First-principles data

r2SCAN predicts that ZnO (space group P6_3mc) doped with 5.9×10²⁰ cm⁻³ of H replacing 1.39% of the O atoms (periodic array of neutral dopants, at the undoped r2SCAN lattice, no spin-orbit coupling) (remark: not checked against measurements) has a band velocity relative to the undoped band's (corrected for the array's band folding, at the Fermi surface) of 0.93, a spectral weight kept by the unfolded band (at the Fermi surface) of 93 %, a share of the band on H (at the Fermi surface) of 0.5 % and a share of the band on the replaced atom before doping (at the Fermi surface) of 0.8 %.
r2SCAN gives rutile GeO$_2$ (P42/mnm) with a 2.08% Ta fraction on the Ge sublattice (7.5×10²⁰ cm⁻³) (periodic array of neutral dopants, at the undoped r2SCAN lattice, no spin-orbit coupling) (remark: not checked against measurements; dopant states pin the Fermi level, so the carrier count is an estimate) a band velocity relative to the undoped band's (corrected for the array's band folding, conduction band, at the level that 0.5 electrons per dopant would reach) of 0.98, a spectral weight kept by the unfolded band (conduction band, at the level that 0.5 electrons per dopant would reach) of 97 %, a share of the band on Ta (conduction band, at the level that 0.5 electrons per dopant would reach) of 0.2 % and a share of the band on the replaced atom before doping (conduction band, at the level that 0.5 electrons per dopant would reach) of 1.2 %.
LAK on r2SCAN geometries gives GaP (F-43m) with Zn on 3.12% of the Ga sites (7.7×10²⁰ cm⁻³) (periodic array of neutral dopants, at the undoped r2SCAN lattice, no spin-orbit coupling) (remark: not checked against measurements) a band velocity relative to the undoped band's (corrected for the array's band folding, at the Fermi surface) of 0.98, a spectral weight kept by the unfolded band (at the Fermi surface) of 93 %, a share of the band on Zn (at the Fermi surface) of 3.2 % and a share of the band on the replaced atom before doping (at the Fermi surface) of 0.8 %.
TASK on r2SCAN geometries gives AlP (F-43m) at a substitutional Be doping level of 7.6×10²⁰ cm⁻³ (Al-site dopant fraction x = 3.12%) (periodic array of neutral dopants, at the undoped r2SCAN lattice, no spin-orbit coupling) (remark: not checked against measurements) a band velocity relative to the undoped band's (corrected for the array's band folding, at the Fermi surface) of 0.99, a spectral weight kept by the unfolded band (at the Fermi surface) of 95 %, a share of the band on Be (at the Fermi surface) of 1.2 % and a share of the band on the replaced atom before doping (at the Fermi surface) of 0.5 %.
r2SCAN predicts that 4H-SiC:Tl (P63mc, 1.56% of C sites, [Tl] = 7.6×10²⁰ cm⁻³) (periodic array of neutral dopants, site beside 4 Si (hexagonal), at the undoped r2SCAN lattice, site symmetry 3m, no spin-orbit coupling) (remark: not checked against measurements; another form is close in energy, and other methods may prefer it) has a band velocity relative to the undoped band's (corrected for the array's band folding, valence band, at the level that one hole per dopant would reach) of 0.93, a spectral weight kept by the unfolded band (valence band, at the level that one hole per dopant would reach) of 83 %, a share of the band on Tl (valence band, at the level that one hole per dopant would reach) of 0.4 % and a share of the band on the replaced atom before doping (valence band, at the level that one hole per dopant would reach) of 1.2 %.
LAK on r2SCAN geometries predicts that In$_2$O$_3$ in the Ia-3 structure with 1.04% substitution of O by Se (4.8×10²⁰ cm⁻³) (periodic array of neutral dopants, at the undoped r2SCAN lattice, no spin-orbit coupling) (remark: not checked against measurements) has a band velocity relative to the undoped band's (corrected for the array's band folding, conduction band, at the level that one electron per dopant would reach) of 1, a spectral weight kept by the unfolded band (conduction band, at the level that one electron per dopant would reach) of 98 %, a share of the band on Se (conduction band, at the level that one electron per dopant would reach) of 0.7 % and a share of the band on the replaced atom before doping (conduction band, at the level that one electron per dopant would reach) of 0.4 %.
HSE06 on r2SCAN geometries predicts that P-4m2 Si$_3$Ge with 7.5×10²⁰ Be atoms/cm³ occupying 6.25% of the Ge positions (ordered alloy, periodic array of neutral dopants, at the undoped r2SCAN lattice, no spin-orbit coupling) (remark: not checked against measurements) has a band velocity relative to the undoped band's (corrected for the array's band folding, at the Fermi surface) of 1, a spectral weight kept by the unfolded band (at the Fermi surface) of 83 %, a share of the band on Be (at the Fermi surface) of 5.5 % and a share of the band on the replaced atom before doping (at the Fermi surface) of 2.1 %.
LAK on r2SCAN geometries predicts that GaAlAs2 (P-4m2) with Zn on 12.5% of the Al sites (1.4×10²¹ cm⁻³) (ordered alloy, periodic array of neutral dopants, at the undoped r2SCAN lattice, no spin-orbit coupling) (remark: not checked against measurements) has a band velocity relative to the undoped band's (corrected for the array's band folding, at the Fermi surface) of 1.01, a spectral weight kept by the unfolded band (at the Fermi surface) of 79 %, a share of the band on Zn (at the Fermi surface) of 5.7 % and a share of the band on the replaced atom before doping (at the Fermi surface) of 1.1 %.